Computed values

bixbyite Y$_{2}$O$_{3}$, hydrogen–aluminum defect pair (H$_{\mathrm{i}}$–Al$_{\mathrm{Y}}$), in its lowest form at each charge
functional: DFT-HSE06
remark: the supercell may bias an open shell's anisotropy; not checked against measurements
minimum principal component of the elastic dipole tensor, charge state +2, Fermi level at the valence band maximum (positive for expansion): -9.0 eV
middle eigenvalue of the elastic dipole tensor, charge state +2, E$_{F}$ at the valence band maximum (positive for lattice expansion): -7.0 eV
largest elastic dipole eigenvalue at charge +2, Fermi energy at the valence-band maximum (positive if the lattice expands): 3.1 eV

O-precovered Ru(0001) (13.8 O per nm²) with adsorbed CH$_{3}$, 1.02 nm² cell
functional: r²SCAN+rVV10//rev-vdW-DF2
remark: the same calculation in rev-vdW-DF2 missed its lab check on clean surfaces
adsorption energy (negative values indicate binding): -1.05 eV
change in adsorbate binding energy from the clean surface (positive = weakened, negative = strengthened): 1.42 eV

OH-terminated α-cristobalite SiO$_{2}$(101) with 4.9 single Si-OH groups per nm², band of the O-H stretch of OH bonded to Si (the lower in wavenumber of 2 such; one mode per cell) at the reacting site after the step O-H* + SiH2I2 → O-SiH2I* + HI, 1.6 nm² cell
functional: r²SCAN+rVV10
remark: such values missed their lab check in r2SCAN+rVV10; the product may have lower forms
ω$_{harm}$: 3694 cm^-1
anharmonic vibrational frequency in the Morse approximation: 3490 cm^-1
harmonic frequency with H replaced by D: 2691 cm^-1

surface decomposition of CH$_{3}$C(CH)NCH* to CH$_{2}$C(CH)NCH* + H* on the Si termination of CoSi$_{2}$(111)
functional: RPBE//rev-vdW-DF2
activation energy from the adsorbed reactant: 1.21 eV

RhCp(CO)2 adsorbed on Rh(111) precovered with 3.8 NH per nm², 1.57 nm² cell
functional: rev-vdW-DF2
net Bader charge of the adsorbate: -0.25 e
adsorption-induced work function change: -0.07 eV
ω$_{max}$ of the adsorbate (harmonic): 3160 cm^-1

monoclinic ZrO$_{2}$, chlorine incorporated on the oxygen sublattice, charge 0, spin 1/2, on the O site with 3 Zr at a mean 2.09 Å, about C1 symmetry, nucleus: O with 4 Zr at 2.15 to 2.28 Å, 3.77 Å from the atom with the most spin
functional: r²SCAN on HSE06 geometries
¹⁷O C$_{Q}$: -0.41 MHz
atomic spin population (Voronoi partitioning): 0.023 electrons

InGaZnO$_{4}$ with an amorphous structure, In atom (bonded to 5 O; 3.20 Å from the defect) at interstitial H (charge -1; as H on metal; nearest metals Zn at 1.6 Å, Zn at 1.7 Å, In at 3.2 Å, In at 3.2 Å and Ga at 3.3 Å)
functional: HSE06 on r²SCAN geometries
remark: such values missed their lab check, which had only other elements; a learned potential made the glass; usually not the lowest form at this charge
¹¹⁵In quadrupole coupling C_Q (eQV_zz/h): -151 MHz

an extra F atom in amorphous W2N, mean over cells
functional: DFT-r2SCAN
remark: not checked against measurements; a cell of the glass isn't fully settled; leaves out a cell with no converged saddle; a learned potential made the glass
zero-point correction to the activation energy of permeation (from F2 gas): 0.02 eV

clean α-Al$_{2}$O$_{3}$(0001) surface, Al atom (in C2H5Al; bonded to C, and to 3 O of the surface) of reacted AlEt3 (split into C2H5Al (on O) and 2 × C2H5 (on Al)), coverage 0.73 per nm²
functional: r²SCAN ΔSCF on r²SCAN+rVV10 geometries
remark: its lab check passed, but had no case like this; other products may be lower
Al 2p3/2 core-level shift with respect to the substrate line: 0.04 eV
initial-state contribution to the substrate-referenced aluminum 2p3/2 binding-energy shift: -0.10 eV
Al 2p3/2 core-level shift from the substrate line (final-state part only): 0.14 eV

Co native oxide surface model: wurtzite CoO(0001), 5.7 OH/nm², all bridging, tetrakis(ethylmethylamido)hafnium adsorbed, 1.40 nm² cell, gas at 10 Pa
functional: transition-state theory on rev-vdW-DF2//r²SCAN+rVV10
remark: not checked against measurements; includes a rearrangement of the surface; this method nearly closes the oxide's gap
log10 θ$_{eq}$ of the intact molecule at 250 °C, neglecting reactions: -3.3

the Σ9 (111)/(-1-15)[1-10] asymmetric tilt grain boundary in fcc Al
functional: DFT-r2SCAN
radius of the largest sphere that contains no nucleus: 2.13 Å

aqueous cleavage of the Si-Si bond of Si(OH)-Si across the dimer of a nine-atom cage cut from Si(100) and capped with H (a cluster model of silicon) by HF, 3 further explicit waters, etchant at 1 mol/L, associative path
functional: ωB97M-V/SMD//B3LYP-D4
remark: this method missed its lab check
electronic energy change from the isolated reactants to the product complex: -134.4 kJ/mol

sphalerite-structure Ga$_{0.75}$Sc$_{0.25}$N substituted with oxygen on 12.5% of the anion sites and compensating metal vacancies on 4.17% of the cation sites, stress-free, one quasi-random Ga34Sc12N42O6 cell
functional: DFT-r2SCAN
remark: not checked against measurements
E − E$_{wz}$: 53.6 meV per formula unit

bare monoclinic HfO2(-111), ordered monolayer of the phosphonic acid C18H39O3P (R-PO(OH)2 → RPO3H* + H*, R = octadecyl, H* on a surface anion)
functional: optB88-vdW on rev-vdW-DF2 geometries
remark: not checked against measurements; a small difference, which magnifies errors; at one density or more, a proton has passed between the heads, so the equation gives their average form; at one density or more, protons moved, so the layer isn't quite the equation's product
differential reaction energy per molecule from 2.29 to 4.58 molecules/nm² (negative = favorable): -3.9 eV

Si, C$_{\mathrm{i}}$ diffusion, path: the lowest for long-range travel, charge 0
functional: DFT-PBEsol
barrier height for migration: 0.46 eV

β-Ga$_{2}$O$_{3}$ (C2/m), titanium–carbon defect pair (Ti$_{\mathrm{Ga}}$–C$_{\mathrm{O}}$), charge +1, at a 3-fold site of O and a 6-fold site of Ga, Cs symmetry, atom: the defect's C, with 1 O, 2 Ga and 1 Ti as neighbours
functional: PBEsol at r²SCAN's lattice
highest local vibrational mode (LVM) frequency with only this atom allowed to move: 722 cm^-1

amorphous indium gallium zinc oxide with an atomic ratio of In:Ga:Zn = 1:2:1, O atom (bonded to 1 In, 2 Ga and 1 Zn; 3.53 Å from the defect) at interstitial H (charge -1; as a hydroxyl; nearest metals Ga at 2.5 Å, Ga at 2.6 Å, Ga at 2.9 Å, Ga at 3.0 Å and Zn at 3.2 Å)
functional: LAK on r²SCAN geometries
remark: such values missed their lab check; a learned potential made the glass; metals trap two of the electrons, and in HSE06 such forms are almost never as stable as charge +1
electric quadrupole coupling constant C_Q of the O-17 nucleus: -2.50 MHz

N atom at the Σ3 twist boundary on the (110) plane of bcc Mo, most stable site, one solute atom per 0.84 nm²
functional: DFT-r2SCAN
minimum N-Mo distance from the solute: 2.02 Å
atoms-in-molecules (AIM) charge of the N solute atom: -1.55 e
N solute Voronoi volume: 9.2 Å^3

titanium-doped HfO$_{2}$, monoclinic P21/c polymorph, 12.5% cation-site doping, clamped to the polar phase's (001) plane at +2% biaxial strain, in its own lowest orientation, one quasi-random Hf28Ti4O64 cell
functional: DFT (LDA)
remark: not checked against measurements
mean static relative permittivity at constant strain: 19.3
out-of-plane static dielectric constant at constant strain, long and twofold axes lying in the film plane: 22.7
mean electronic dielectric constant: 5.25
smallest eigenvalue of the static ε$_{r}$ tensor at zero strain change: 15.6
intermediate principal static dielectric constant at constant strain: 19.7
largest principal static ε$_{r}$ at constant strain: 22.7

monoclinic (P21/c) Hf0.5Zr0.5O2 with uncompensated vacancies on 1.56% of the O sites, clamped to the polar phase's (001) plane at 0% biaxial strain, in its own lowest orientation, one quasi-random Hf16Zr16O63 cell
functional: r²SCAN+rVV10
calculated density: 8.051 g/cc
effective frequency of the polar phonons: 352 cm^-1

aqueous-phase reaction of H2O with Si(OH)$_{3}$-SiH$_{3}$ (Si cluster model) that breaks the Si-Si bond, 3 further explicit waters, in pure water, associative path
functional: r²SCAN-D4/SMD//B3LYP-D4
remark: this method missed its lab check
largest free energy barrier at 25 °C measured from the reactants or any preceding minimum: 89.8 kJ/mol
common logarithm of the transition-state theory (TST) rate per bond per second in pure water at 25 °C: -2.9

V-substituted 2H-MoS$_{2}$ (P63/mmc, 12.5% of the Mo sublattice, 2.3×10²¹ dopants/cm³), bulk layered crystal, periodic array of neutral dopants, at the undoped r2SCAN+rVV10 lattice, no spin-orbit coupling
functional: LAK on r²SCAN+rVV10 geometries
remark: not checked against measurements
impurity scattering potential for holes (rms matrix element times cell volume) at q = 1.14 Å⁻¹ and 0.90 eV from the valence band edge: 63 eV Å³

O vacancy with one H inside, in amorphous InGaO (cation ratio In:Ga = 3:1), mean over sites
functional: DD-PBE0
remark: a learned potential made the glass; not checked against measurements; in r2SCAN it would probably ionise first at some sites
minimum barrier for a single hop converting M–H to hydroxyl, q = +1: 1.23 eV
lowest single-jump barrier, M–H → M′–H, charge +1: 1.60 eV

WS$_{2}$ (2H polytype, P63/mmc) containing 7.7×10²⁰ P atoms per cm³ on 2.08% of its S lattice sites, bulk layered crystal, periodic array of neutral dopants, at the undoped r2SCAN+rVV10 lattice, no spin-orbit coupling
functional: LAK on r²SCAN+rVV10 geometries
remark: the same calculation in HSE06 missed its lab check
calculated E$_{g}$(doped) − E$_{g}$(undoped), taken between host-like band edges: -0.077 eV